First-principles data

transition-state theory on r2SCAN+rVV10 predicts that the reaction Ru(tmm)(CO)3 → C7H5O3Ru* + H* (by C-H scission; Ru(tmm)(CO)3 = tricarbonyl(trimethylenemethane)ruthenium) at a full inhibitor layer of isopropanol (bound by iPrOH → C3H7O* + ½ H2; 3.8 per nm²) on bare Ru(0001) surface (1.57 nm² cell, gas at 10 Pa) (remark: not checked against measurements; assumes that the H is carried off; with estimated vibrations) has a log10 of the net rate per site in s⁻¹ at 150 °C, for this reaction in the absence of competing ones of -3.6, a log10 of the net rate per site in s⁻¹ at 250 °C, for this reaction in the absence of competing ones of -3.1 and a log10 of the net rate per site in s⁻¹ at 350 °C, for this reaction in the absence of competing ones of -2.8.